Calculated properties

Compound; Case; Functional; Remark; Stable charge with the Fermi level at the VBM of Ge [e]; Stable charge with the Fermi level at the CBM of Ge [e]
Ge vacancy defect near the (001) Ge/HfO2 interface; on the Ge side, 3.2 Å from interface 1 (HfO2 on the top (001) face of Ge), site with 4 Ge nearest neighbors; HSE06 hybrid DFT; "one site in one model; shallow levels aren't counted; includes a wider rearrangement of the stack"; 2; 1